Computed values

Q: What does rev-vdW-DF2 give for the reaction cyclo[CCHCHCH(O)CHCH]* + O* → cyclo[CCCHCH(O)CHCH]* + OH* on Mo(110) (remark: this method missed its lab check)?
A: The ΔE‡ from the separately adsorbed reactants is 1.41 eV.

Task: estimate the optB88-vdW//rev-vdW-DF2 result for the reaction cyclo[C(C(CH2)2)CCHC(CH3)CHCH]* + O* → cyclo[C(C(CH)(CH2))CCHC(CH3)CHCH]* + OH* on Ru(10-15) (remark: the same calculation in rev-vdW-DF2 missed its lab check).
Answer: ΔE‡ from the separately adsorbed reactants 1.43 eV